At the RPBE//r2SCAN+rVV10 level, the reaction O-AlMe(OiPr)* + NH2 → O-AlMe(OCMe2)* + NH3 (hydrogen abstraction by a radical; following O-H* + AlMe2(OiPr) → O-AlMe(OiPr)* + CH4; the grafted Al is bonded to one O and one OH of the surface) on (101) face of α-cristobalite (SiO2) bearing 4.9 single silanols (≡Si–OH) per square nanometre (1.63 nm² cell) (remark: not checked against measurements; depends by tenths of an eV on whether the radical is hydrogen-bonded; depends on whether the radical takes a hydrogen bond; the saddle may be that of another motion) shows an activation barrier (from the adsorbed state) of 0.02 eV and a transition-state energy (relative to the separated reactants) of -0.36 eV.